Calculated properties

[hybrid DFT (HSE06)] cubic perovskite strontium titanium trioxide, strontium-site ruthenium (RuSr) (remark: The perfect crystal gains by a distortion that a defect or a carrier set off in the larger supercell, so it is probably unstable at 0 K, and these numbers are for the undistorted form): (3+/4+) thermodynamic transition level above the valence band edge = 0.36 eV, (3+/4+) thermodynamic transition level below the conduction band edge = 2.98 eV, (2+/3+) thermodynamic transition level above the valence band edge = 0.87 eV, (2+/3+) thermodynamic transition level below the conduction band edge = 2.47 eV, (+/2+) thermodynamic transition level above the valence band edge = 1.65 eV, (+/2+) thermodynamic transition level below the conduction band edge = 1.69 eV